DFT results

r2SCAN+U gives V2ZrMnO8 (P2, no. 3) a min(donor d weight at VB edge, acceptor d weight at CB edge) of 44 %.
r2SCAN+U gives Mo3Mn2O8 (R3m, no. 160) a min(donor d weight at VB edge, acceptor d weight at CB edge) of 33 %.
r2SCAN+U+rVV10 predicts that MoMnMg2O6 (R3, no. 146) has a min(donor d weight at VB edge, acceptor d weight at CB edge) of 45 %.
r2SCAN+U gives WMnK2O5 (P4mm, no. 99) a min(donor d weight at VB edge, acceptor d weight at CB edge) of 12 %.
r2SCAN+U predicts that V2MnO4 (I4_1/a, no. 88) has a min(donor d weight at VB edge, acceptor d weight at CB edge) of 1 %.